Simulation summary

formula  space group  lab value  method  remark  result
BeTe  P42/mnm  BeTe (F-43m): smallest direct gap = 4.1 eV (298 K)  DFT-HSE06  -  calculated min. direct gap 2.93 eV
MgCd2P2  #164  -  DFT-HSE06  -  calculated min. direct gap 1.24 eV; calculated band gap including spin-orbit coupling 0.95 eV
Rb2MgS3  P-1  -  DFT-HSE06  -  calculated min. direct gap 3.45 eV
Hf2V2O9  #64  -  DFT-HSE06  -  calculated min. direct gap 4.59 eV; calculated band gap including spin-orbit coupling 4.42 eV
Ca3LaAs3  #161  -  DFT-HSE06  -  calculated min. direct gap 1.60 eV; calculated band gap including spin-orbit coupling 0.96 eV
AgCuAuTaTe4  #111  -  DFT-HSE06  -  calculated min. direct gap 1.71 eV; calculated band gap including spin-orbit coupling 1.36 eV
Tm2YSiO5N  #9  -  DFT-HSE06  4f levels left out  calculated min. direct gap 5.65 eV; calculated band gap including spin-orbit coupling 5.57 eV
BiCuCl4  #88  -  DFT-HSE06  -  calculated min. direct gap 2.80 eV; calculated band gap including spin-orbit coupling 1.76 eV